## C diffusion along the Σ9 (111)/(-1-15)[1-10] asymmetric tilt grain boundary in fcc Cu
PBEsol results
remark: the same calculation in r2SCAN missed its lab check
energy penalty for substitutional occupancy by C relative to its most stable state there: 0.75 eV

## C diffusion along the coincidence interface of Cu(111) with C-terminated 3C-SiC(-1-1-1), periodic interface cell with 13:9 surface cells, 13.9° between the lattices, SiC strain -1.4% × -1.4%
PBEsol results
remark: the same calculation in r2SCAN missed its lab check; an idealized interface
energy penalty for substitutional occupancy by C relative to its most stable state there: 0.06 eV
E(C_i) − E(most stable C state there): 0.00 eV

## C diffusion along the (21-31) twin boundary in hcp Ru
r2SCAN results
remark: this method missed its lab check
energy penalty for substitutional occupancy by C relative to its most stable state there: 1.32 eV
E(C_i) − E(most stable C state there): 0.00 eV

## C diffusion along the coincidence interface of Ru(0001) with N-terminated TiN(111), matched at 16:13 surface cells, rotated by 13.9°, TiN strained by 0.3% and 0.3%
RPBE results
remark: the same calculation in r2SCAN missed its lab check; an idealized interface
energy penalty for substitutional occupancy by C relative to its most stable state there: 0.01 eV
E(C_i) − E(most stable C state there): 0.00 eV